Calculated properties

## ion-pair production in the gas phase (e + PbH2 → PbH⁺ + H⁻ + e)
r²SCAN-D4//ωB97X-D3(BJ) results
remark: not checked against measurements
thermochemical threshold at 0 K: 8.83 eV

## gas-phase ion-pair formation e⁻ + AuMe(N2) → AuMe⁻ + N2⁺ + e⁻
B2GP-PLYP-D3(BJ)//ωB97X-D3(BJ) results
remark: not checked against measurements
thermochemical threshold at 0 K: 15.65 eV

## ion-pair production in the gas phase (e + InCl2I → InCl2⁺ + I⁻ + e)
ωB97M-V//ωB97X-D3(BJ) results
remark: not checked against measurements
thermochemical threshold at 0 K: 7.73 eV

## the gas-phase dissociative ionization e⁻ + TaO2I → TaO2⁺ + I + 2 e⁻
PBE0-D3(BJ)//ωB97X-D3(BJ) results
remark: not checked against measurements
thermochemical threshold at 0 K: 11.89 eV